Computed values

The (101) face of Zn3PtLa (space group Cmcm, No. 63) (Zn termination above LaPtZn) was studied in r²SCAN, where its E_vac − EF equals 3.81 eV. The (011) face of Ga3Co13 (space group Amm2, No. 38) (Co2Ga2 termination above 4 Co) was studied in r²SCAN, where its E_vac − EF equals 4.35 eV. Within r²SCAN, the (110) face of InTi3N (space group Cmmm, No. 65) (Ti termination above InN) is found to have an E_vac − EF of 3.96 eV. Within r²SCAN, the (101) face of D022-Ga3Ti (Ga termination above Ga and Ti) is found to have an E_vac − EF of 4.38 eV. The (001) surface of Y2CuGa2 (space group C2/m) (ending in YGa over YGa) was studied in r²SCAN, where its E_vac − EF equals 3.43 eV. Within r2SCAN+rVV10, the (101) face of Sc4SbTe4 (space group C2/m, No. 12) (Sc4SbTe4 termination above Sc4SbTe4) is found to have an E_vac − EF of 4.06 eV. The (101) face of Mo7Nb (space group P4/mmm, No. 123) (2 Mo termination above 2 Mo and 2 Mo) was studied in r²SCAN, where its E_vac − EF equals 4.02 eV. The (01-12) face of RhZnSr3O6 (space group R-3c, No. 167) (O termination above Sr) was studied in r²SCAN, where its E_vac − EF equals 4.67 eV. The (210) face of CoFeP (space group Pnma, No. 62) (P termination above Fe) was studied in r²SCAN, where its E_vac − EF equals 4.75 eV. Within r²SCAN, the (001) face of Pd4Hf3P3 (space group Pnma, No. 62) (Pd termination above Pd2P) is found to have an E_vac − EF of 4.44 eV. The (100) face of In4AgPd3Ba2 (space group P-4m2, No. 115) (BaPdAgIn2 termination above BaPd2In2) was studied in r²SCAN, where its E_vac − EF equals 3.53 eV. The (100) surface of Ge2TeSe (space group Pm) (ending in Ge over Se) was studied in r2SCAN+rVV10, where its E_vac − EF equals 3.97 eV. The (10-11) face of PbRh (space group P6/mmm, No. 191) (2 Rh termination above Pb) was studied in r²SCAN, where its E_vac − EF equals 4.49 eV. The (103) face of RuZrBa3O7 (space group I4mm, No. 107) (O termination above Ba and ZrO) was studied in r²SCAN, where its E_vac − EF equals 2.15 eV. Within r2SCAN+rVV10, the (001) face of EuLiSb (space group Pnma, No. 62) (Eu termination above Sb) is found to have an E_vac − EF of 2.21 eV. The (001) face of NiScC2 (space group P4/nmm, No. 129) (ScC termination above C) was studied in r²SCAN, where its E_vac − EF equals 3.53 eV. Within r2SCAN+rVV10, the (131) surface of Ge5Te6 (space group C2/m) (ending in Ge5Te6 over Ge5Te6) is found to have an E_vac − EF of 4.92 eV. Within r²SCAN, the (0001) face of Pb3Zr5Sb (space group P6_3/mcm, No. 193) (a half-occupied layer of Zr2Sb termination above Zr3Pb3) is found to have an E_vac − EF of 3.63 eV. Within r²SCAN, the (100) surface of Y12Ni6Sn (space group Im-3) (ending in Ni over 4 Y and Y4Ni4Sn) is found to have an E_vac − EF of 3.25 eV. The (103) face of Rh2LaGe2 (space group I4/mmm, No. 139) (Rh termination above Ge) was studied in r²SCAN, where its E_vac − EF equals 3.93 eV. Within r²SCAN, the (101) face of FeMnCaP2 (space group I-4m2, No. 119) (Ca termination above Fe) is found to have an E_vac − EF of 2.56 eV. The (001) face of BiY2O2 (space group I4/mmm, No. 139) (Bi termination above Y) was studied in r²SCAN, where its E_vac − EF equals 4.90 eV. The (101) face of Cr5Ge3 (space group I4/mcm, No. 140) (a half-occupied layer of Cr termination above Cr and Ge) was studied in r²SCAN, where its E_vac − EF equals 4.15 eV. Within r2SCAN+rVV10, the (11-20) face of BiIn2 (space group P6_3/mmc, No. 194) (BiIn2 termination above BiIn2) is found to have an E_vac − EF of 4.00 eV. The (010) face of SnZnAg2Te3S (space group Cm, No. 8) (ZnSnTeS termination above Ag) was studied in r2SCAN+rVV10, where its E_vac − EF equals 5.43 eV. The (001) face of chalcopyrite InCuSe2 (a half-occupied layer of CuIn termination above 2 Se) was studied in r²SCAN, where its E_vac − EF equals 4.38 eV. Measurements on InCuSe2 (chalcopyrite, I-42d) find a work function of 5.2 eV. The (001) surface of BiSc6S4 (space group Cmcm) (ending in Sc over S) was studied in r²SCAN, where its E_vac − EF equals 3.03 eV. The (0001) face of Pt2Se3 (space group R-3m, No. 166) (Se termination above Pt, Se and Se) was studied in r2SCAN+rVV10, where its E_vac − EF equals 5.18 eV. The (001) face of AlPd4MgSc2 (space group P4/mmm, No. 123) (a half-occupied layer of ScMg termination above 2 Pd) was studied in r²SCAN, where its E_vac − EF equals 2.83 eV. The (111) face of B2 RuTi (Ru termination above Ti) was studied in r²SCAN, where its E_vac − EF equals 4.17 eV. Within r²SCAN, the (102) surface of Ru3Si (space group P4/mmm) (ending in Ru over RuSi) is found to have an E_vac − EF of 5.12 eV. Within r²SCAN, the (100) face of Be22W (space group Fd-3m, No. 227) (4 Be termination above 2 Be) is found to have an E_vac − EF of 4.84 eV.